- IGZO in P2/m, Al–O complex (Al_{Ga}–Oᵢ), cation-ordered structure, total magnetic moment 0 μB for q = +2 and 1 μB for q = +1: DFT-r2SCAN (remark: one charge would lose its carrier to a band; one vibration describes it poorly; from an extrapolated curve; such values missed their lab check) Huang–Rhys factor in charge state +2, starting from the geometry of charge state +1 18, Huang–Rhys factor in charge state +1, starting from the geometry of charge state +2 120